Relaxed structures from a DFT study of Fe at the coincidence interface of Cu(111) with bcc Ta(110)

They can include metastable forms and reference structures, such as a clean host or a free molecule. Learned potentials proposed many of the starting structures, and made any amorphous part.

A periodic cell (Cu97FeTa40, net moment 3 μB), relaxed in r2SCAN with the first 24 atoms held:
138
Lattice="7.5846 4.379 0 -2.5282 8.7579 0 0.9129 1.7468 23.9855" pbc="T T T"
Ta 0.338 3.872 20.048
Ta 3.619 4.77 20.002
Ta 6.896 5.652 20.015
Ta 4.634 7.392 20.05
Ta -0.975 8.268 20.037
Ta 0.043 10.903 19.997
Ta 3.338 11.817 20.033
Ta 1.357 6.507 20.109
Ta 2.33 9.189 20.098
Ta 5.619 10.016 20.083
Cu 1.108 2.26 22.237
Cu 2.27 4.449 22.222
Cu 5.094 4.63 22.236
Cu 1.385 11.192 22.22
Cu 3.554 6.615 22.31
Cu 6.22 6.824 22.319
Cu 0.084 9.008 22.298
Cu 5.026 13.202 22.303
Cu 4.904 8.844 22.408
Cu 3.815 10.988 22.425
Cu 6.289 11.154 22.401
Cu 7.389 9.021 22.455
Cu 1.112 6.769 22.619
Cu 2.482 8.844 22.604
Cu 2.815 2.085 0.338
Cu 0.258 2.04 0.413
Cu 4.072 4.244 0.401
Cu 6.596 4.233 0.394
Cu -0.963 8.667 0.377
Cu 2.814 10.81 0.416
Cu 1.528 4.206 0.501
Cu 5.319 6.415 0.507
Cu 1.54 8.646 0.505
Cu 4.084 8.596 0.513
Cu 5.359 10.837 0.455
Cu -1.021 4.237 0.593
Cu 2.813 6.379 0.554
Cu 0.254 6.457 0.601
Cu 1.568 1.338 2.468
Cu 2.831 3.511 2.496
Cu 5.356 3.514 2.484
Cu 6.62 5.695 2.508
Cu 1.549 10.095 2.508
Cu 4.068 10.077 2.522
Cu 5.354 12.283 2.491
Cu 0.281 3.495 2.558
Cu -1.013 5.699 2.602
Cu 1.53 5.682 2.587
Cu 4.078 5.681 2.559
Cu 0.267 7.908 2.571
Cu 2.788 7.879 2.564
Cu 5.314 7.87 2.595
Cu 0.31 0.593 4.558
Cu 1.571 2.782 4.566
Cu 4.096 2.782 4.563
Cu 0.263 4.957 4.633
Cu 2.811 4.962 4.602
Cu 5.359 4.967 4.57
Cu 1.525 7.142 4.638
Cu 4.047 7.145 4.63
Cu -0.996 7.152 4.635
Cu 6.603 7.151 4.604
Cu 2.802 9.331 4.602
Cu 5.31 9.33 4.648
Cu 0.288 9.351 4.595
Cu 4.088 11.527 4.564
Cu 2.834 2.045 6.633
Cu 0.31 2.056 6.613
Cu 1.544 4.243 6.647
Cu 4.092 4.242 6.616
Cu 6.63 4.22 6.603
Cu 5.335 6.431 6.643
Cu 2.825 10.768 6.626
Cu 0.265 6.407 6.717
Cu 2.788 6.412 6.706
Cu -0.976 8.603 6.677
Cu 1.543 8.583 6.687
Cu 4.049 8.587 6.732
Cu 6.589 8.607 6.694
Cu 5.324 10.775 6.712
Cu 2.812 3.543 8.647
Fe 6.637 5.674 8.631
Cu 2.829 12.205 8.603
Cu 0.308 3.51 8.709
Cu 4.09 5.716 8.705
Cu 1.558 10.014 8.688
Cu -0.978 10.083 8.687
Cu -0.97 5.68 8.806
Cu 1.551 5.682 8.811
Cu 0.284 7.858 8.782
Cu 5.363 7.889 8.782
Cu 4.058 10.019 8.827
Cu 5.324 12.217 8.751
Cu 2.81 7.838 8.87
Cu 5.399 4.853 10.588
Cu 1.509 11.538 10.578
Cu 1.633 2.836 10.781
Cu 6.725 7.025 10.751
Cu 0.182 9.42 10.755
Cu 5.312 13.658 10.796
Cu 0.31 4.851 10.892
Cu 2.987 5.055 10.875
Cu -1.026 7.214 10.872
Cu 5.423 9.403 10.936
Cu 3.933 11.421 10.905
Cu 1.446 7.047 10.97
Cu 4.275 7.214 10.955
Cu 2.632 9.24 10.979
Ta 0.941 1.723 13.108
Ta 1.931 4.342 13.143
Ta 5.257 5.27 13.082
Ta 1.749 11.34 13.086
Ta -0.307 6.106 13.176
Ta 2.954 6.966 13.189
Ta 6.251 7.897 13.15
Ta 0.728 8.699 13.154
Ta 3.995 9.595 13.19
Ta 5.016 12.23 13.153
Ta 0.323 3.911 15.439
Ta 3.612 4.774 15.405
Ta 6.893 5.668 15.401
Ta -0.944 8.282 15.437
Ta 0.073 10.905 15.39
Ta 3.353 11.796 15.42
Ta 1.336 6.532 15.476
Ta 4.613 7.405 15.458
Ta 2.348 9.163 15.47
Ta 5.624 10.038 15.471
Ta 0.956 1.712 17.717
Ta 1.967 4.344 17.734
Ta 5.245 5.217 17.717
Ta 1.703 11.345 17.72
Ta 4.999 12.225 17.747
Ta -0.309 6.082 17.798
Ta 2.969 6.976 17.784
Ta 6.259 7.839 17.76
Ta 0.699 8.714 17.772
Ta 3.981 9.603 17.793

A periodic cell (Cu97FeTa40, net moment 2.2 μB), relaxed in r2SCAN with the first 24 atoms held:
138
Lattice="7.5846 4.379 0 -2.5282 8.7579 0 0.9129 1.7468 23.9855" pbc="T T T"
Ta 0.338 3.872 20.048
Ta 3.619 4.77 20.002
Ta 6.896 5.652 20.015
Ta 4.634 7.392 20.05
Ta -0.975 8.268 20.037
Ta 0.043 10.903 19.997
Ta 3.338 11.817 20.033
Ta 1.357 6.507 20.109
Ta 2.33 9.189 20.098
Ta 5.619 10.016 20.083
Cu 1.108 2.26 22.237
Cu 2.27 4.449 22.222
Cu 5.094 4.63 22.236
Cu 1.385 11.192 22.22
Cu 3.554 6.615 22.31
Cu 6.22 6.824 22.319
Cu 0.084 9.008 22.298
Cu 5.026 13.202 22.303
Cu 4.904 8.844 22.408
Cu 3.815 10.988 22.425
Cu 6.289 11.154 22.401
Cu 7.389 9.021 22.455
Cu 1.112 6.769 22.619
Cu 2.482 8.844 22.604
Cu 2.822 2.099 0.336
Cu 0.264 2.053 0.414
Cu 6.603 4.246 0.394
Cu 4.077 4.258 0.403
Cu -0.956 8.681 0.374
Cu 2.821 10.822 0.417
Cu 1.536 4.22 0.503
Cu 5.325 6.428 0.508
Cu 4.09 8.611 0.515
Cu 1.547 8.657 0.506
Cu 5.366 10.849 0.454
Cu -1.015 4.25 0.595
Cu 2.818 6.394 0.557
Cu 0.26 6.469 0.602
Cu 1.582 1.361 2.466
Cu 2.843 3.534 2.5
Cu 5.368 3.538 2.484
Cu 6.631 5.719 2.509
Cu 1.562 10.118 2.508
Cu 4.081 10.102 2.527
Cu 5.366 12.306 2.489
Cu 0.294 3.519 2.558
Cu -1.001 5.722 2.605
Cu 1.542 5.706 2.589
Cu 4.089 5.706 2.561
Cu 0.279 7.931 2.57
Cu 2.802 7.902 2.57
Cu 5.326 7.895 2.596
Cu 0.329 0.626 4.554
Cu 1.587 2.815 4.568
Cu 4.114 2.814 4.564
Cu 0.279 4.991 4.635
Cu 2.828 4.995 4.603
Cu 5.376 5.001 4.572
Cu -0.977 7.187 4.636
Cu 1.543 7.177 4.64
Cu 4.07 7.179 4.636
Cu 6.62 7.186 4.604
Cu 0.308 9.385 4.595
Cu 2.822 9.366 4.607
Cu 4.106 11.565 4.568
Cu 5.329 9.366 4.652
Cu 0.331 2.098 6.609
Cu 2.853 2.09 6.635
Cu 1.566 4.286 6.648
Cu 4.114 4.284 6.616
Cu 6.657 4.271 6.602
Cu 5.362 6.473 6.648
Cu 2.85 10.819 6.633
Cu 0.287 6.453 6.722
Cu 2.815 6.458 6.702
Cu -0.953 8.648 6.676
Cu 1.567 8.632 6.693
Cu 4.076 8.63 6.738
Cu 6.612 8.651 6.701
Cu 5.347 10.824 6.713
Cu 2.837 3.599 8.65
Cu 6.67 5.743 8.614
Cu 2.866 12.279 8.604
Cu 1.566 1.379 8.687
Cu 0.336 3.565 8.71
Cu 4.12 5.772 8.701
Cu 1.58 10.093 8.697
Cu 5.347 12.278 8.749
Cu -0.946 5.741 8.816
Cu 1.579 5.738 8.802
Cu 0.306 7.925 8.78
Cu 5.394 7.937 8.794
Cu 4.084 10.071 8.825
Cu 2.837 7.896 8.861
Cu 4.075 2.895 10.59
Cu 5.452 4.963 10.572
Cu 6.762 7.093 10.747
Cu 1.662 2.876 10.784
Cu 0.23 9.494 10.756
Cu 5.335 13.715 10.785
Fe 0.344 4.925 10.944
Cu 3.008 5.125 10.876
Cu 1.485 7.128 10.938
Cu -0.985 7.288 10.888
Cu 5.439 9.473 10.942
Cu 3.95 11.489 10.891
Cu 4.297 7.282 10.969
Cu 2.662 9.315 10.964
Ta 0.942 1.722 13.1
Ta 1.949 4.329 13.142
Ta 5.215 5.222 13.079
Ta 6.225 7.864 13.147
Ta 0.7 8.68 13.146
Ta 1.741 11.292 13.09
Ta 5.014 12.233 13.146
Ta -0.313 6.067 13.172
Ta 2.941 6.955 13.179
Ta 4.002 9.586 13.19
Ta 0.314 3.896 15.44
Ta 3.607 4.76 15.408
Ta 6.885 5.651 15.392
Ta -0.95 8.269 15.435
Ta 0.064 10.889 15.394
Ta 3.352 11.78 15.417
Ta 1.336 6.519 15.479
Ta 4.606 7.391 15.456
Ta 2.342 9.149 15.465
Ta 5.62 10.023 15.475
Ta 0.952 1.706 17.718
Ta 1.966 4.337 17.734
Ta 5.243 5.209 17.716
Ta 1.701 11.337 17.723
Ta 4.997 12.218 17.744
Ta -0.311 6.075 17.797
Ta 2.968 6.971 17.781
Ta 6.255 7.83 17.76
Ta 0.696 8.707 17.77
Ta 3.979 9.597 17.793

A periodic cell (Cu97FeTa40, net moment 2.2 μB), relaxed in r2SCAN with the first 24 atoms held:
138
Lattice="7.5846 4.379 0 -2.5282 8.7579 0 0.9129 1.7468 23.9855" pbc="T T T"
Ta 0.338 3.872 20.048
Ta 3.619 4.77 20.002
Ta 6.896 5.652 20.015
Ta 4.634 7.392 20.05
Ta -0.975 8.268 20.037
Ta 0.043 10.903 19.997
Ta 3.338 11.817 20.033
Ta 1.357 6.507 20.109
Ta 2.33 9.189 20.098
Ta 5.619 10.016 20.083
Cu 1.108 2.26 22.237
Cu 2.27 4.449 22.222
Cu 5.094 4.63 22.236
Cu 1.385 11.192 22.22
Cu 3.554 6.615 22.31
Cu 6.22 6.824 22.319
Cu 0.084 9.008 22.298
Cu 5.026 13.202 22.303
Cu 4.904 8.844 22.408
Cu 3.815 10.988 22.425
Cu 6.289 11.154 22.401
Cu 7.389 9.021 22.455
Cu 1.112 6.769 22.619
Cu 2.482 8.844 22.604
Cu 2.808 2.085 0.338
Cu 0.251 2.041 0.415
Cu 4.064 4.244 0.403
Cu 6.589 4.234 0.394
Cu -0.971 8.668 0.378
Cu 2.806 10.811 0.417
Cu 1.523 4.207 0.501
Cu 5.312 6.416 0.507
Cu 1.533 8.646 0.506
Cu 4.076 8.598 0.515
Cu 5.351 10.837 0.456
Cu -1.028 4.239 0.591
Cu 2.805 6.379 0.554
Cu 0.247 6.459 0.601
Cu 1.554 1.337 2.471
Cu 2.817 3.51 2.5
Cu 5.342 3.515 2.486
Cu 6.606 5.694 2.51
Cu 1.534 10.095 2.51
Cu 4.054 10.08 2.526
Cu 5.338 12.283 2.494
Cu 0.269 3.497 2.556
Cu -1.026 5.7 2.601
Cu 1.518 5.684 2.587
Cu 4.065 5.682 2.558
Cu 0.253 7.909 2.57
Cu 2.777 7.879 2.566
Cu 5.3 7.872 2.593
Cu 0.289 0.592 4.563
Cu 1.547 2.781 4.571
Cu 4.074 2.78 4.566
Cu 0.243 4.96 4.629
Cu 2.791 4.962 4.602
Cu 5.339 4.968 4.572
Cu 1.505 7.145 4.637
Cu 4.032 7.146 4.633
Cu -1.016 7.154 4.635
Cu 6.584 7.152 4.598
Cu 2.782 9.333 4.604
Cu 5.29 9.336 4.646
Cu 0.268 9.351 4.599
Cu 4.066 11.53 4.573
Cu 2.802 2.045 6.639
Cu 0.278 2.052 6.616
Cu 1.515 4.244 6.645
Cu 4.066 4.241 6.616
Cu 6.604 4.223 6.61
Cu 5.316 6.43 6.641
Cu 2.796 10.772 6.636
Cu 0.24 6.412 6.716
Cu 2.763 6.416 6.699
Cu -1.003 8.603 6.686
Cu 1.517 8.588 6.693
Cu 4.024 8.591 6.731
Cu 6.562 8.611 6.683
Cu 5.297 10.784 6.718
Cu 2.776 3.55 8.645
Cu 6.602 5.682 8.62
Cu 2.799 12.213 8.611
Cu 1.502 1.329 8.695
Cu 0.266 3.513 8.697
Cu 4.062 5.723 8.688
Cu 1.515 10.03 8.703
Cu -1.003 5.692 8.8
Cu 1.517 5.687 8.802
Cu 0.249 7.864 8.793
Cu 5.333 7.888 8.766
Cu 4.027 10.025 8.831
Cu 5.29 12.232 8.772
Cu 2.777 7.848 8.862
Cu 5.357 4.88 10.571
Cu 1.451 11.564 10.597
Cu 6.668 7.039 10.727
Cu 1.577 2.841 10.769
Cu 0.136 9.423 10.772
Cu 5.245 13.686 10.812
Cu 0.276 4.861 10.884
Cu 2.943 5.072 10.85
Cu 4.228 7.222 10.936
Cu 5.39 9.397 10.914
Cu 3.882 11.438 10.913
Cu 1.432 7.069 10.958
Fe -1.074 7.22 10.962
Cu 2.601 9.262 10.981
Ta 0.956 1.703 13.103
Ta 1.947 4.32 13.13
Ta 5.251 5.271 13.073
Ta 6.276 7.891 13.129
Ta 1.771 11.339 13.095
Ta -0.292 6.123 13.176
Ta 2.953 6.955 13.184
Ta 0.749 8.706 13.164
Ta 4.011 9.587 13.18
Ta 5.009 12.22 13.158
Ta 0.329 3.908 15.429
Ta 3.618 4.772 15.398
Ta 6.899 5.667 15.397
Ta 4.624 7.402 15.447
Ta -0.933 8.282 15.447
Ta 0.079 10.906 15.39
Ta 3.361 11.791 15.426
Ta 1.345 6.529 15.479
Ta 2.36 9.159 15.471
Ta 5.629 10.033 15.474
Ta 0.959 1.71 17.717
Ta 1.968 4.343 17.729
Ta 5.248 5.218 17.717
Ta 1.706 11.346 17.721
Ta 5.001 12.224 17.749
Ta -0.306 6.082 17.797
Ta 2.974 6.974 17.781
Ta 6.262 7.838 17.756
Ta 0.705 8.714 17.776
Ta 3.985 9.601 17.791

A periodic cell (Cu97FeTa40, net moment 2.4 μB), relaxed in r2SCAN with the first 24 atoms held:
138
Lattice="7.5846 4.379 0 -2.5282 8.7579 0 0.9129 1.7468 23.9855" pbc="T T T"
Ta 0.338 3.872 20.048
Ta 3.619 4.77 20.002
Ta 6.896 5.652 20.015
Ta 4.634 7.392 20.05
Ta -0.975 8.268 20.037
Ta 0.043 10.903 19.997
Ta 3.338 11.817 20.033
Ta 1.357 6.507 20.109
Ta 2.33 9.189 20.098
Ta 5.619 10.016 20.083
Cu 1.108 2.26 22.237
Cu 2.27 4.449 22.222
Cu 5.094 4.63 22.236
Cu 1.385 11.192 22.22
Cu 3.554 6.615 22.31
Cu 6.22 6.824 22.319
Cu 0.084 9.008 22.298
Cu 5.026 13.202 22.303
Cu 4.904 8.844 22.408
Cu 3.815 10.988 22.425
Cu 6.289 11.154 22.401
Cu 7.389 9.021 22.455
Cu 1.112 6.769 22.619
Cu 2.482 8.844 22.604
Cu 2.825 2.087 0.336
Cu 0.267 2.041 0.414
Cu 4.081 4.245 0.403
Cu 6.607 4.235 0.393
Cu -0.953 8.669 0.375
Cu 2.825 10.811 0.417
Cu 1.538 4.207 0.501
Cu 5.329 6.417 0.508
Cu 1.552 8.646 0.508
Cu 4.094 8.598 0.513
Cu 5.37 10.838 0.454
Cu -1.012 4.237 0.595
Cu 2.821 6.38 0.555
Cu 0.264 6.457 0.603
Cu 1.589 1.339 2.466
Cu 2.848 3.512 2.499
Cu 5.375 3.517 2.483
Cu 6.637 5.696 2.51
Cu 1.568 10.097 2.507
Cu 4.088 10.08 2.524
Cu 5.373 12.286 2.488
Cu 0.299 3.496 2.558
Cu -0.993 5.699 2.605
Cu 1.547 5.683 2.59
Cu 4.095 5.684 2.559
Cu 0.287 7.91 2.57
Cu 2.811 7.879 2.568
Cu 5.331 7.871 2.599
Cu 0.339 0.596 4.554
Cu 1.594 2.783 4.568
Cu 4.123 2.785 4.561
Cu 0.288 4.957 4.637
Cu 2.836 4.964 4.603
Cu 5.385 4.97 4.571
Cu 1.554 7.143 4.639
Cu 4.078 7.144 4.643
Cu -0.967 7.155 4.633
Cu 6.628 7.153 4.607
Cu 2.832 9.335 4.6
Cu 0.319 9.353 4.592
Cu 4.117 11.533 4.564
Cu 5.338 9.334 4.651
Cu 2.866 2.05 6.629
Cu 0.34 2.058 6.616
Cu 4.125 4.246 6.616
Cu 6.67 4.234 6.598
Cu 2.864 10.779 6.623
Cu 1.576 4.243 6.651
Cu 0.302 6.41 6.718
Cu 2.827 6.411 6.715
Cu 5.375 6.429 6.658
Cu -0.937 8.608 6.672
Cu 1.581 8.587 6.683
Cu 4.086 8.589 6.734
Cu 6.621 8.607 6.704
Cu 5.361 10.783 6.71
Cu 2.857 3.547 8.649
Cu 6.688 5.697 8.633
Cu 2.886 12.231 8.591
Cu 0.343 3.511 8.723
Cu 4.142 5.717 8.72
Cu 1.598 10.032 8.674
Cu -0.943 10.095 8.683
Cu 5.363 12.235 8.736
Cu -0.933 5.69 8.806
Cu 1.595 5.678 8.814
Cu 0.323 7.869 8.775
Cu 5.405 7.884 8.8
Cu 4.099 10.019 8.814
Cu 2.845 7.839 8.862
Cu 5.483 4.876 10.593
Cu 1.596 11.558 10.561
Cu 0.238 9.435 10.738
Cu 1.705 2.844 10.789
Fe 6.761 7.035 10.839
Cu 5.376 13.66 10.783
Cu 0.356 4.861 10.887
Cu 3.047 5.05 10.897
Cu -0.978 7.216 10.862
Cu 5.465 9.403 10.943
Cu 3.999 11.42 10.875
Cu 1.486 7.055 10.96
Cu 4.282 7.227 10.957
Cu 2.665 9.25 10.962
Ta 0.94 1.734 13.104
Ta 1.913 4.347 13.142
Ta 5.214 5.262 13.083
Ta 0.72 8.691 13.147
Ta 1.705 11.334 13.076
Ta 5.004 12.248 13.14
Ta -0.328 6.107 13.171
Ta 2.945 6.969 13.19
Ta 6.238 7.878 13.157
Ta 3.987 9.614 13.181
Ta 0.318 3.913 15.446
Ta 3.599 4.775 15.409
Ta 6.881 5.669 15.402
Ta -0.956 8.284 15.433
Ta 0.064 10.905 15.392
Ta 3.342 11.796 15.408
Ta 1.323 6.536 15.475
Ta 4.599 7.407 15.463
Ta 2.341 9.166 15.463
Ta 5.613 10.043 15.467
Ta 0.953 1.712 17.718
Ta 1.963 4.345 17.735
Ta 5.24 5.216 17.718
Ta 1.699 11.345 17.719
Ta 4.992 12.226 17.745
Ta -0.316 6.084 17.796
Ta 2.964 6.977 17.784
Ta 6.254 7.839 17.76
Ta 0.695 8.715 17.77
Ta 3.977 9.604 17.789

A periodic cell (Cu97FeTa40, net moment 2.4 μB), relaxed in r2SCAN with the first 24 atoms held:
138
Lattice="7.5846 4.379 0 -2.5282 8.7579 0 0.9129 1.7468 23.9855" pbc="T T T"
Ta 0.338 3.872 20.048
Ta 3.619 4.77 20.002
Ta 6.896 5.652 20.015
Ta 4.634 7.392 20.05
Ta -0.975 8.268 20.037
Ta 0.043 10.903 19.997
Ta 3.338 11.817 20.033
Ta 1.357 6.507 20.109
Ta 2.33 9.189 20.098
Ta 5.619 10.016 20.083
Cu 1.108 2.26 22.237
Cu 2.27 4.449 22.222
Cu 5.094 4.63 22.236
Cu 1.385 11.192 22.22
Cu 3.554 6.615 22.31
Cu 6.22 6.824 22.319
Cu 0.084 9.008 22.298
Cu 5.026 13.202 22.303
Cu 4.904 8.844 22.408
Cu 3.815 10.988 22.425
Cu 6.289 11.154 22.401
Cu 7.389 9.021 22.455
Cu 1.112 6.769 22.619
Cu 2.482 8.844 22.604
Cu 2.805 2.093 0.338
Cu 0.248 2.047 0.414
Cu 6.586 4.242 0.394
Cu 4.061 4.251 0.403
Cu -0.974 8.675 0.377
Cu 2.803 10.818 0.417
Cu 1.521 4.215 0.503
Cu 5.31 6.424 0.506
Cu 4.074 8.606 0.514
Cu 1.53 8.653 0.505
Cu 5.348 10.844 0.456
Cu -1.031 4.246 0.592
Cu 2.804 6.388 0.556
Cu 0.244 6.466 0.598
Cu 1.55 1.351 2.472
Cu 2.812 3.524 2.501
Cu 5.336 3.528 2.486
Cu 6.602 5.709 2.511
Cu 1.53 10.108 2.51
Cu 4.048 10.093 2.527
Cu 5.333 12.298 2.492
Cu 0.265 3.509 2.555
Cu -1.031 5.715 2.599
Cu 1.513 5.699 2.585
Cu 4.061 5.696 2.558
Cu 0.247 7.923 2.569
Cu 2.773 7.894 2.567
Cu 5.297 7.886 2.591
Cu 0.282 0.612 4.562
Cu 1.542 2.8 4.573
Cu 4.067 2.8 4.568
Cu 0.237 4.98 4.623
Cu 2.784 4.984 4.598
Cu 5.332 4.986 4.572
Cu -1.025 7.175 4.635
Cu 1.498 7.167 4.635
Cu 4.027 7.166 4.63
Cu 6.579 7.173 4.599
Cu 0.26 9.371 4.6
Cu 2.774 9.353 4.609
Cu 5.283 9.355 4.644
Cu 4.059 11.55 4.571
Cu 0.273 2.076 6.616
Cu 2.794 2.069 6.646
Cu 6.594 4.247 6.609
Cu 1.508 4.27 6.64
Cu 4.055 4.267 6.615
Cu 5.309 6.457 6.638
Cu 2.788 10.799 6.639
Cu 0.229 6.439 6.707
Cu 2.753 6.445 6.693
Cu -1.013 8.631 6.686
Cu 1.506 8.616 6.699
Cu 4.014 8.616 6.731
Cu 6.554 8.638 6.682
Cu 5.286 10.808 6.716
Cu 2.762 3.582 8.646
Cu 6.593 5.712 8.615
Cu 2.784 12.247 8.614
Cu 1.498 1.354 8.716
Cu 0.257 3.542 8.688
Cu 4.045 5.761 8.675
Cu 1.506 10.062 8.717
Cu -1.015 5.723 8.793
Cu 1.503 5.723 8.79
Cu 0.237 7.903 8.791
Cu 5.322 7.923 8.766
Cu 4.015 10.057 8.835
Cu 5.274 12.263 8.762
Cu 2.762 7.88 8.867
Cu 3.96 2.856 10.606
Cu 5.319 4.938 10.558
Cu 6.668 7.071 10.716
Cu 1.552 2.881 10.773
Cu 2.91 5.119 10.839
Cu 5.209 13.698 10.816
Cu 0.267 4.906 10.862
Cu -1.073 7.249 10.874
Cu 4.23 7.268 10.937
Cu 5.386 9.444 10.928
Fe 0.118 9.454 10.87
Cu 3.862 11.482 10.922
Cu 1.405 7.102 10.969
Cu 2.603 9.295 10.976
Ta 0.959 1.692 13.111
Ta 1.945 4.315 13.125
Ta 5.284 5.238 13.069
Ta 6.261 7.885 13.127
Ta 1.771 11.316 13.095
Ta -0.288 6.097 13.17
Ta 2.971 6.935 13.177
Ta 0.75 8.699 13.18
Ta 4.01 9.58 13.189
Ta 5.038 12.214 13.152
Ta 0.333 3.898 15.427
Ta 3.623 4.763 15.392
Ta 6.9 5.654 15.4
Ta 4.625 7.392 15.447
Ta 0.084 10.893 15.4
Ta 3.368 11.782 15.426
Ta 1.35 6.515 15.472
Ta -0.939 8.269 15.452
Ta 2.368 9.15 15.479
Ta 5.64 10.022 15.468
Ta 0.959 1.706 17.719
Ta 1.972 4.338 17.729
Ta 5.249 5.212 17.715
Ta 1.708 11.341 17.724
Ta -0.304 6.076 17.795
Ta 2.975 6.969 17.779
Ta 6.264 7.833 17.756
Ta 0.706 8.708 17.775
Ta 3.989 9.597 17.793
Ta 5.002 12.218 17.751

A periodic cell (Cu97FeTa40, net moment 2.5 μB), relaxed in r2SCAN with the first 24 atoms held:
138
Lattice="7.5846 4.379 0 -2.5282 8.7579 0 0.9129 1.7468 23.9855" pbc="T T T"
Ta 0.338 3.872 20.048
Ta 3.619 4.77 20.002
Ta 6.896 5.652 20.015
Ta 4.634 7.392 20.05
Ta -0.975 8.268 20.037
Ta 0.043 10.903 19.997
Ta 3.338 11.817 20.033
Ta 1.357 6.507 20.109
Ta 2.33 9.189 20.098
Ta 5.619 10.016 20.083
Cu 1.108 2.26 22.237
Cu 2.27 4.449 22.222
Cu 5.094 4.63 22.236
Cu 1.385 11.192 22.22
Cu 3.554 6.615 22.31
Cu 6.22 6.824 22.319
Cu 0.084 9.008 22.298
Cu 5.026 13.202 22.303
Cu 4.904 8.844 22.408
Cu 3.815 10.988 22.425
Cu 6.289 11.154 22.401
Cu 7.389 9.021 22.455
Cu 1.112 6.769 22.619
Cu 2.482 8.844 22.604
Cu 2.836 2.072 0.338
Cu 0.276 2.025 0.413
Cu 4.091 4.229 0.404
Cu 6.616 4.22 0.394
Cu -0.942 8.654 0.374
Cu 2.834 10.797 0.416
Cu 1.547 4.19 0.498
Cu 5.338 6.4 0.509
Cu 1.563 8.631 0.51
Cu 4.105 8.582 0.512
Cu 5.381 10.822 0.453
Cu -1.001 4.221 0.596
Cu 0.277 6.441 0.606
Cu 2.831 6.362 0.551
Cu 1.606 1.311 2.465
Cu 2.864 3.484 2.497
Cu 5.393 3.489 2.484
Cu 6.654 5.667 2.51
Cu 1.589 10.07 2.507
Cu 4.108 10.052 2.52
Cu 5.394 12.257 2.486
Cu 0.314 3.466 2.559
Cu -0.974 5.67 2.606
Cu 1.567 5.651 2.59
Cu 4.11 5.653 2.563
Cu 2.83 7.847 2.566
Cu 5.349 7.84 2.599
Cu 0.307 7.881 2.57
Cu 0.366 0.556 4.552
Cu 1.618 2.741 4.567
Cu 4.149 2.746 4.558
Cu 0.315 4.912 4.641
Cu 2.859 4.919 4.614
Cu 5.41 4.928 4.575
Cu -0.936 7.113 4.63
Cu 1.583 7.098 4.635
Cu 4.104 7.099 4.648
Cu 6.651 7.109 4.612
Cu 0.347 9.314 4.587
Cu 2.862 9.293 4.593
Cu 5.365 9.29 4.648
Cu 4.147 11.495 4.56
Cu 0.368 2.004 6.618
Cu 4.161 4.192 6.625
Cu 2.901 10.732 6.61
Cu 0.371 10.759 6.62
Cu 4.178 12.943 6.598
Cu 1.607 4.182 6.667
Cu 0.341 6.35 6.716
Cu 2.862 6.35 6.728
Cu 5.405 6.37 6.674
Cu 1.622 8.529 6.666
Cu 4.122 8.53 6.731
Cu 6.654 8.55 6.707
Cu -0.898 8.556 6.661
Cu 5.401 10.73 6.699
Cu 1.648 9.96 8.637
Cu 2.938 12.18 8.601
Cu 0.382 3.439 8.738
Cu 2.905 3.482 8.659
Cu 6.722 5.626 8.657
Cu -0.896 10.039 8.665
Cu 5.412 12.177 8.719
Cu -0.893 5.619 8.8
Cu 1.634 5.603 8.835
Cu 4.192 5.637 8.762
Cu 0.369 7.794 8.752
Cu 5.446 7.811 8.805
Cu 4.14 9.95 8.783
Cu 2.891 7.762 8.862
Cu 1.672 11.445 10.535
Fe 5.563 4.772 10.738
Cu 0.323 9.348 10.682
Cu 1.781 2.78 10.811
Cu 6.821 6.953 10.803
Cu -0.96 7.145 10.835
Cu 4.087 11.32 10.833
Cu 5.483 13.622 10.761
Cu 0.369 4.781 10.912
Cu 3.094 4.971 10.927
Cu 5.484 9.308 10.918
Cu 1.491 6.978 10.968
Cu 4.345 7.128 10.976
Cu 2.738 9.156 10.95
Ta 0.912 1.754 13.102
Ta 5.183 5.307 13.141
Ta 0.692 8.732 13.128
Ta 1.697 11.391 13.055
Ta 4.969 12.286 13.117
Ta 1.9 4.374 13.162
Ta -0.331 6.127 13.166
Ta 2.925 7.02 13.19
Ta 6.229 7.916 13.159
Ta 3.992 9.647 13.177
Ta 0.3 3.937 15.447
Ta 3.575 4.8 15.43
Ta 6.882 5.695 15.414
Ta -0.966 8.306 15.425
Ta 0.054 10.928 15.387
Ta 3.329 11.824 15.406
Ta 1.312 6.563 15.475
Ta 4.587 7.442 15.463
Ta 2.325 9.194 15.454
Ta 5.604 10.069 15.462
Ta 0.95 1.722 17.719
Ta 1.955 4.355 17.739
Ta 5.235 5.229 17.722
Ta 1.695 11.354 17.716
Ta 4.989 12.237 17.742
Ta -0.322 6.098 17.795
Ta 2.957 6.99 17.787
Ta 6.248 7.852 17.765
Ta 0.689 8.727 17.765
Ta 3.969 9.617 17.785
